## BiCuF₄ in Cmmm
SevenNet-l3i5 (machine-learned potential) results
remark: doubtful: it relaxed to a cell whose proportions differ from the given one's by over 8%
lowest optical phonon at the zone centre (negative if imaginary): -65.31 cm⁻¹

## ScInAl2N4 in P3m1
PET-MAD-S 1.6 (machine-learned potential) results
lowest optical phonon at the zone centre (negative if imaginary): 88.15 cm⁻¹

## δ′-NbN, (0001) in-plane biaxial strain of +0.5%
PBEsol results
lowest optical phonon at the zone centre (negative if imaginary): 170.9 cm⁻¹

## CdZnO2 in P3m1, +1.5% biaxial strain in the (0001) plane
LDA results
lowest optical phonon at the zone centre (negative if imaginary): 50.59 cm⁻¹

## PtSnS₃Se in P3m1, (0001) in-plane biaxial strain of -1.6%
PBE+D3(BJ) results
lowest optical phonon at the zone centre (negative if imaginary): 26.03 cm⁻¹

## ZnSiN2 in P3m1, +3.6% biaxial strain in the (0001) plane
PBEsol results
lowest optical phonon at the zone centre (negative if imaginary): 166.5 cm⁻¹

## RuPtGeSi in Pm
PET-OMat-S (machine-learned potential) results
lowest optical phonon at the zone centre (negative if imaginary): 74.33 cm⁻¹

## Zn₂SSe in P4̄m2
PBEsol results
lowest optical phonon at the zone centre (negative if imaginary): 69.76 cm⁻¹
mean electronic relative permittivity: 6.713

## ZrSiC2 in P63mc
PET-OMat-S (machine-learned potential) results
lowest optical phonon at the zone centre (negative if imaginary): 62.37 cm⁻¹

## MoZrN₂ in P6̄m2, (0001) in-plane biaxial strain of -0.5%
r2SCAN results
lowest optical phonon at the zone centre (negative if imaginary): 82.94 cm⁻¹

## MgZn3O4 in Pmm2, at 20 GPa
PBEsol results
lowest optical phonon at the zone centre (negative if imaginary): 74.36 cm⁻¹
mean electronic relative permittivity: 4.211
long-wavelength refractive index (mean over directions): 2.052

## α-GaN, (101̄0) in-plane biaxial strain of +0.8%
PBE results
lowest optical phonon at the zone centre (negative if imaginary): 136.8 cm⁻¹

## MoWN₂ in P6̄m2, ε_biax = +2% in the (0001) plane, all other strains zero
PET-MAD-S 1.6 (machine-learned potential) results
lowest optical phonon at the zone centre (negative if imaginary): 84.08 cm⁻¹

## AlSc₃C in Pm3̄m, in the Ti₃AlC lattice
revPBE results
lowest optical phonon at the zone centre (negative if imaginary): 192.4 cm⁻¹

## Tl in P63/mmc
SevenNet-0 (machine-learned potential) results
lowest optical phonon at the zone centre (negative if imaginary): 10.21 cm⁻¹

## Ge3Si5 in Pmm2, +3% biaxial strain in the (001) plane, other dimensions held
GFN1-xTB (tight binding) results
lowest optical phonon at the zone centre (negative if imaginary): 74.72 cm⁻¹